crystal; space group; system; method; remark; result
YGe2SbTe5; P3m1; under uniaxial strain of +0.8% in the [0001] direction; rev-vdW-DF2; -; "total energy per atom referenced to zero strain 0.300 meV atom⁻¹; stress along the uniaxial loading direction (positive for tension) 0.415 GPa"
Ba2BiTaO6; I4/m; under uniaxial strain of -1.2% in the [001] direction; DFT (LDA); -; "total energy per atom referenced to zero strain 1.775 meV atom⁻¹; stress along the uniaxial loading direction (positive for tension) -3.222 GPa"
BaCaTi2O6; P4/mmm; +4.5% biaxial strain in the (110) plane; MACE-MPA-0 (machine-learned potential); -; "total energy per atom referenced to zero strain 49.83 meV atom⁻¹; avg. in-plane stress (+ = tension) 13.14 GPa"
ZnS; P63mc; -0.8% (0001) biaxial strain; DFT-PBEsol; -; "total energy per atom referenced to zero strain 1.539 meV atom⁻¹; avg. in-plane stress (+ = tension) -1.312 GPa"
ordered MoS1.5Se0.5; -; two-dimensional crystal, both in-plane lattice constants changed by -1.2%; GFN1-xTB (tight binding); -; "total energy per atom referenced to zero strain 3.008 meV atom⁻¹; average in-plane stress (tensile positive) -1.308 N/m"
NaYBi6; P4/mmm; -2% (001) biaxial strain; DFT-PBEsol; doubtful; total energy per atom referenced to zero strain 3.330 meV atom⁻¹
ordered SnS0.5Se0.5; R-3m; ε_biax = -3% in the (10-10) plane, all other strains zero; DFT (LDA); -; "total energy per atom referenced to zero strain 20.61 meV atom⁻¹; avg. in-plane stress (+ = tension) -4.837 GPa"
TaSe2; -; sheet, +3% uniaxial strain along a shortest lattice vector; PET-MAD-S 1.6 (machine-learned potential); -; "total energy per atom referenced to zero strain 6.099 meV atom⁻¹; uniaxial membrane stress (negative in compression) 1.913 N/m"
Zr5CN4; C2/m; ε_biax = +3% in the (100) plane, all other strains zero; MACE-MPA-0 (machine-learned potential); -; "total energy per atom referenced to zero strain 37.40 meV atom⁻¹; avg. in-plane stress (+ = tension) 14.78 GPa"
YTiZr2; P3m1; -0.5% (0001) biaxial strain; PET-OMAD-S (machine-learned potential); -; "total energy per atom referenced to zero strain 0.503 meV atom⁻¹; avg. in-plane stress (+ = tension) -0.718 GPa"
TiSO5; Pnma; under +1.5% shear between [100] and [001]; DFT-PBE; -; "total energy per atom referenced to zero strain 0.244 meV atom⁻¹; tangential stress 0.416 GPa"
Mn2CoNi; Pmmm; -1.2% biaxial strain in the (010) plane; MEAM (force field); -; "total energy per atom referenced to zero strain 2.251 meV atom⁻¹; avg. in-plane stress (+ = tension) -2.653 GPa"
hcp Ag; -; -1.2% (0001) biaxial strain; DFT-PBE; doubtful; total energy per atom referenced to zero strain 2.979 meV atom⁻¹
ordered SnS0.5Se1.5; Pm; under uniaxial strain of +0.8% in the [001] direction; PBE+D3(BJ); -; "total energy per atom referenced to zero strain 0.431 meV atom⁻¹; stress along the uniaxial loading direction (positive for tension) 0.754 GPa"
Fe2AsCl; -; two-dimensional crystal, uniaxial Δa/a0 = -0.8%, with a the shortest lattice vector; PET-OMat-S (machine-learned potential); -; "total energy per atom referenced to zero strain -0.040 meV atom⁻¹; uniaxial membrane stress (negative in compression) 0.029 N/m"
CoMn; R-3m; under +3.6% shear between [11-20] and [0001]; MEAM (force field); -; "total energy per atom referenced to zero strain 2.454 meV atom⁻¹; tangential stress 1.893 GPa"
4H-Ge; P63/mmc; ε_biax = +3% in the (0001) plane, all other strains zero; DFT-PBEsol; -; "total energy per atom referenced to zero strain 20.47 meV atom⁻¹; avg. in-plane stress (+ = tension) 4.442 GPa"
HfZrTi2Si4; Pm; -1.5% uniaxial strain along [010]; DFT-PBEsol; -; "total energy per atom referenced to zero strain 2.496 meV atom⁻¹; stress along the uniaxial loading direction (positive for tension) -3.057 GPa"
ordered In0.75Al0.25P; R3m; -1% (0001) biaxial strain; PET-OMAD-S (machine-learned potential); -; "total energy per atom referenced to zero strain 2.190 meV atom⁻¹; avg. in-plane stress (+ = tension) -1.464 GPa"
Ta4Co6RhCu; Cm; -2.4% (100) biaxial strain; SevenNet-l3i5 (machine-learned potential); -; "total energy per atom referenced to zero strain 13.80 meV atom⁻¹; avg. in-plane stress (+ = tension) -7.083 GPa"
CoFe; P-3m1; -1% biaxial strain in the (10-10) plane; MACE-MPA-0 (machine-learned potential); -; "total energy per atom referenced to zero strain 1.180 meV atom⁻¹; avg. in-plane stress (+ = tension) -1.671 GPa"
Tl2O; -; two-dimensional crystal, both in-plane lattice constants changed by -1.5%; DFT-PBE; -; "total energy per atom referenced to zero strain 2.177 meV atom⁻¹; average in-plane stress (tensile positive) -0.644 N/m"
Tl3NbSe4; I-43m; +2% biaxial strain in the (110) plane; SevenNet-0 (machine-learned potential); -; "total energy per atom referenced to zero strain 0.460 meV atom⁻¹; avg. in-plane stress (+ = tension) 0.128 GPa"
2H-CuGaO2; -; -1% (0001) biaxial strain; WC; -; "total energy per atom referenced to zero strain 1.799 meV atom⁻¹; avg. in-plane stress (+ = tension) -2.844 GPa"
CuPt-ordered Ga2PAs; R3m; +1% biaxial strain in the (0001) plane; SCAN; -; "total energy per atom referenced to zero strain 2.471 meV atom⁻¹; avg. in-plane stress (+ = tension) 1.831 GPa"
Sc2InN3; P-3m1; +1% (0001) biaxial strain; DFT-PBE; -; "total energy per atom referenced to zero strain 2.901 meV atom⁻¹; avg. in-plane stress (+ = tension) 4.223 GPa"
BiTe; P-3m1; ε_biax = +2.4% in the (0001) plane, all other strains zero; PET-OMat-S+D3(BJ) (machine-learned potential); -; "total energy per atom referenced to zero strain 10.91 meV atom⁻¹; avg. in-plane stress (+ = tension) 2.047 GPa"
sinoite (Si2N2O); -; -2.4% (001) biaxial strain; DFT-r2SCAN; -; "total energy per atom referenced to zero strain 13.82 meV atom⁻¹; avg. in-plane stress (+ = tension) -7.578 GPa"
ordered ScIn0.5Ga0.5O3; Cm; ε_biax = +2.4% in the (001) plane, all other strains zero; DFT-PBEsol; -; "total energy per atom referenced to zero strain 13.46 meV atom⁻¹; avg. in-plane stress (+ = tension) 7.270 GPa"
GeSi2N4; Pm; -1.5% (001) biaxial strain; MACE-MPA-0 (machine-learned potential); -; "total energy per atom referenced to zero strain 6.452 meV atom⁻¹; avg. in-plane stress (+ = tension) -6.254 GPa"
Ge2Si; I-4m2; ε_biax = +2% in the (001) plane, all other strains zero; DFT-r2SCAN; -; "total energy per atom referenced to zero strain 9.304 meV atom⁻¹; avg. in-plane stress (+ = tension) 3.470 GPa"
ordered LiTa0.5Nb0.5O3; R3; -2% (0001) biaxial strain; SevenNet-0 (machine-learned potential); -; "total energy per atom referenced to zero strain 5.381 meV atom⁻¹; avg. in-plane stress (+ = tension) -4.058 GPa"